With r2SCAN on r2SCAN+rVV10 geometries, we obtain for an N atom (in C4H12NSi; bonded to 2 C and Si, and to Mo of the surface) of reacted SiMe3(NMe2) (split into C4H12NSi (on Mo) and CH3 (on Mo)) on bare Mo(110) (coverage 0.89 per nm²) (remark: other products may be lower) a Bader charge of N (ground state) of -1.48 e, a Bader charge of N (with the core hole, counting its charge) of -1.33 e and an adsorbate's gain of Bader electrons with the core hole (which overstates the charge transfer) of 0.60.
With r2SCAN+rVV10, we obtain for TiO<sub>2</sub> crystallized in the anatase phase ((001)-oriented film under +0.5% biaxial strain, space group I41/amd) (remark: not checked against measurements) a mean bond length of Ti of 1.949 Å, a shortest bond of Ti of 1.936 Å, an effective coordination number of Ti of 6, a largest displacement of Ti from its ideal site of 0.00 Å and a largest displacement of O from its ideal site of 0.01 Å.